Within DFT (r2SCAN), a Zn atom (bonded to 4 O; 3.23 Å from the defect) at an O vacancy holding one H (charge +1; as H on metal; the missing O was bonded to 4 Zn; nearest metals Zn at 1.9 Å, Zn at 1.9 Å, Zn at 2.1 Å, Zn at 2.6 Å and Zn at 3.2 Å) in non-crystalline In-Zn oxide of metal composition In:Zn = 1:5 (remark: such values missed their lab check; a learned potential made the glass) is found to have a C_Q (e²qQ/h) of ⁶⁷Zn of 17.1 MHz and an electric field gradient asymmetry parameter of 0.73. A Zn atom (bonded to 3 O at 1.86 to 2.09 Å) in non-crystalline Ga-Zn oxide of metal composition Ga:Zn = 1:1 (defect-free, melt-quenched sample 6) was studied in r2SCAN with semicore states (remark: such values missed their lab check; a learned potential made the glass), where its C_Q (e²qQ/h) of ⁶⁷Zn equals 48.8 MHz. A Zn atom (bonded to 4 O; 2.58 Å from the defect) at an O vacancy holding two H (charge +2; as one H on metal and a hydroxyl; the missing O was bonded to 1 Ga and 3 Zn; nearest metals Ga at 1.8 Å, Zn at 1.9 Å, Zn at 2.5 Å, Ga at 3.2 Å and Zn at 3.2 Å) in amorphous Ga-Zn oxide (Ga:Zn = 1:5) was studied in HSE06 on r2SCAN geometries (remark: such values missed their lab check; a learned potential made the glass), where its C_Q (e²qQ/h) of ⁶⁷Zn equals 17.6 MHz. Within LAK on r2SCAN geometries, a Zn atom (bonded to 5 O at 1.88 to 2.50 Å) in amorphous oxide with a metal composition of In:Ga:Zn = 2:3:1 (defect-free, melt-quenched sample 4) (remark: such values missed their lab check; a learned potential made the glass) is found to have a C_Q (e²qQ/h) of ⁶⁷Zn of -23.5 MHz. Within LAK on r2SCAN geometries, a Zn atom (bonded to 4 O at 1.90 to 2.06 Å) (the highest in coupling of 3 such) in non-crystalline In-Zn oxide of metal composition In:Zn = 1:1 (defect-free, melt-quenched sample 6) (remark: such values missed their lab check; a learned potential made the glass) is found to have a C_Q (e²qQ/h) of ⁶⁷Zn of 31.0 MHz. Within LAK on r2SCAN geometries, a Zn atom (bonded to 3 O; to 4 O without the defect; 1.58 Å from the defect) at an O vacancy (charge 0; the missing O was bonded to 1 Ga and 2 Zn; nearest metals Zn at 1.6 Å, Zn at 1.6 Å, Ga at 1.6 Å, Zn at 3.3 Å and Zn at 3.4 Å) in non-crystalline Ga-Zn oxide of metal composition Ga:Zn = 1:2 (remark: such values missed their lab check; a learned potential made the glass) is found to have a C_Q (e²qQ/h) of ⁶⁷Zn of -15.5 MHz. A Zn atom (bonded to 3 O; to 4 O without the defect; 2.85 Å from the defect) at an O vacancy holding one H (charge +1; as H on metal; the missing O was bonded to 1 In and 3 Zn; nearest metals Zn at 2.0 Å, Zn at 2.1 Å, In at 2.4 Å, Zn at 2.8 Å and Zn at 3.4 Å) in amorphous In-Zn oxide (In:Zn = 1:3) was studied in DFT (r2SCAN) (remark: such values missed their lab check; a learned potential made the glass), where its C_Q (e²qQ/h) of ⁶⁷Zn equals 52.4 MHz and its electric field gradient asymmetry parameter equals 0.55. A Zn atom (neighbours O at 1.92, 1.95 and 1.99 Å; H at 1.63 Å; nearest metal Zn at 2.80 Å; 1.63 Å from the defect) at an O vacancy holding one H (charge -1; as H on metal; the missing O was bonded to 4 Zn; nearest metals Zn at 1.8 Å, Zn at 1.8 Å, Zn at 2.0 Å, Zn at 2.1 Å and Zn at 2.9 Å) in non-crystalline In-Zn oxide of metal composition In:Zn = 1:2 was studied in HSE06 on r2SCAN geometries (remark: such values missed their lab check; a learned potential made the glass; it may ionize in a larger cell; metals trap two of the electrons, and in HSE06 such forms are almost never as stable as charge +1; the sign means little, as η is near 1), where its C_Q (e²qQ/h) of ⁶⁷Zn equals -10.5 MHz and its electric field gradient asymmetry parameter equals 1. Within DFT (r2SCAN), a Zn atom (bonded to 4 O; 2.10 Å from the defect) at an O vacancy (charge +2; the missing O was bonded to 2 In and 1 Zn; nearest metals Zn at 2.1 Å, In at 2.5 Å, In at 2.5 Å, Zn at 2.6 Å and In at 3.4 Å) in non-crystalline In-Zn oxide of metal composition In:Zn = 5:1 (remark: such values missed their lab check; a learned potential made the glass) is found to have a C_Q (e²qQ/h) of ⁶⁷Zn of 22.1 MHz and an electric field gradient asymmetry parameter of 0.69. Within HSE06 on r2SCAN geometries, a Zn atom (bonded to 4 O; 3.88 Å from the defect) at an O vacancy (charge +2; the missing O was bonded to 4 Zn; nearest metals Zn at 1.9 Å, Zn at 2.0 Å, Zn at 2.2 Å, Zn at 2.5 Å and Zn at 3.4 Å) in amorphous In-Ga-Zn oxide (In:Ga:Zn = 1:1:4) (remark: such values missed their lab check; a learned potential made the glass; includes a lasting rearrangement of the glass) is found to have a C_Q (e²qQ/h) of ⁶⁷Zn of 31.8 MHz. Within HSE06 on r2SCAN geometries, a Zn atom (bonded to 4 O; 3.54 Å from the defect) at interstitial H (charge +1; as a hydroxyl; nearest metals Ga at 2.7 Å, In at 2.7 Å, In at 2.8 Å, In at 2.9 Å and In at 3.0 Å) in amorphous In-Ga-Zn oxide (In:Ga:Zn = 4:1:1) (remark: such values missed their lab check; a learned potential made the glass; includes a lasting rearrangement of the glass) is found to have a C_Q (e²qQ/h) of ⁶⁷Zn of -24.5 MHz. Within HSE06 on r2SCAN geometries, a Zn atom (bonded to 4 O; 3.08 Å from the defect) at an O vacancy (charge 0; the missing O was bonded to 2 Ga and 1 Zn; nearest metals Ga at 1.0 Å, Ga at 2.0 Å, Zn at 2.4 Å, Zn at 3.1 Å and Zn at 3.6 Å) in amorphous In-Ga-Zn oxide (In:Ga:Zn = 1:3:6) (remark: such values missed their lab check; a learned potential made the glass) is found to have a C_Q (e²qQ/h) of ⁶⁷Zn of -21.2 MHz. A Zn atom (bonded to 5 O; 3.90 Å from the defect) at an O vacancy holding one H (charge +1; as H on metal; the missing O was bonded to 1 In, 2 Ga and 1 Zn; nearest metals Ga at 1.8 Å, Zn at 2.1 Å, Ga at 2.3 Å, In at 2.4 Å and Ga at 3.5 Å) in amorphous oxide with a metal composition of In:Ga:Zn = 1:4:1 was studied in HSE06 on r2SCAN geometries (remark: such values missed their lab check; a learned potential made the glass), where its C_Q (e²qQ/h) of ⁶⁷Zn equals 25.9 MHz. Within DFT (r2SCAN), a Zn atom (bonded to 5 O; to 4 O without the defect; 3.35 Å from the defect) at an O vacancy (charge +2; the missing O was bonded to 3 Ga; nearest metals Ga at 1.7 Å, Ga at 1.9 Å, Ga at 2.5 Å, Ga at 3.3 Å and Zn at 3.3 Å) in non-crystalline Ga-Zn oxide of metal composition Ga:Zn = 2:1 (remark: such values missed their lab check; a learned potential made the glass; includes a lasting rearrangement of the glass) is found to have a C_Q (e²qQ/h) of ⁶⁷Zn of -14.5 MHz and an electric field gradient asymmetry parameter of 0.64. Within HSE06 on r2SCAN geometries, a Zn atom (bonded to 4 O; 2.42 Å from the defect) (the lower in coupling of 2 such) at interstitial H (charge +1; as a hydroxyl; nearest metals Ga at 2.2 Å, Zn at 2.4 Å, Zn at 2.4 Å, Zn at 2.5 Å and In at 2.7 Å) in a-InGaZnO4 cooled at a rate of 3 × 10¹² K/s (remark: such values missed their lab check; a learned potential made the glass) is found to have a C_Q (e²qQ/h) of ⁶⁷Zn of -27.0 MHz. Within HSE06 on r2SCAN geometries, a Zn atom (bonded to 4 O; 2.59 Å from the defect) at interstitial H (charge +1; as a hydroxyl; nearest metals Zn at 2.4 Å, In at 2.5 Å, Zn at 2.6 Å, Ga at 2.8 Å and Zn at 3.5 Å) in amorphous oxide with a metal composition of In:Ga:Zn = 1:3:2 (remark: such values missed their lab check; a learned potential made the glass) is found to have a C_Q (e²qQ/h) of ⁶⁷Zn of -28.7 MHz.